Calculated properties

InSn (P4/mmm), (110) surface, 9.4 Å film | GGA-PBE | work function: 4.1 eV
TaWAl10 (P312, No. 149) | PW91 (remark: doubtful) | average DOS within approximately ±0.4 eV of the Fermi level: 0.283 states/eV per atom
matlockite-type SrFBr (P4/nmm), (100) surface, 6.3 Å film | GGA-PBEsol | computed energy band gap: 3.9 eV
ordered Hf0.5Ti0.5N (P-6m2, No. 187), neutral B interstitial (B_i), supercell of 36 atoms | GGA-PBEsol | maximum displacement of a host atom from its unrelaxed position: 0.577 Å